{"formula": "α-cristobalite SiO2(101) slab bearing 4.9 single silanols (≡Si-OH) per square nanometer of surface", "case": "band of the O-H stretch of OH bonded to Si (one mode per cell) at the reacting site after the step O-HfCl3* + H → O-HfCl2* + HCl (earlier: HfCl4 binds at O-H and loses Cl as HCl), 1.6 nm² cell", "xc": "r²SCAN+rVV10", "remark": "the product may have lower forms", "mean length of the bonds involved in the stretch [Å]": 0.961, "axial component of the bond's Cartesian interatomic force constant [eV/Å²]": 50.0}